Computed values

amorphous Si3N4 with 4.3 NH2 and 4.3 NH per nm², reaction [C4H10N]H* + HfCp(NMe2)3 → [C4H10N]Hf(C5H5)(NMe2)2* + HNMe2 (HfCp(NMe2)3 = (cyclopentadienyl)tris(dimethylamido)hafnium) at a full inhibitor layer of butylamine (bound by BuNH2 → C4H11N*; 1.7 per nm²), less one molecule per cell,, 1.16 nm² cell, gas at 10 Pa by transition-state theory on ωB97M-V//r²SCAN+rVV10 (remark: not checked against measurements; its edge-sharing tetrahedra may be unusually reactive; one patch of a glass that a learned potential made; the slab has a lower form; with estimated vibrations) → Arrhenius activation energy of the reaction from the adsorbed state (250 °C) 0.69 eV, log10 of the rate constant of the reaction from the adsorbed state in s⁻¹ (250 °C) 5.2, log10 of the reverse rate constant in s⁻¹ (250 °C) 10.5, log10 of the reaction probability per collision (250 °C) -2.4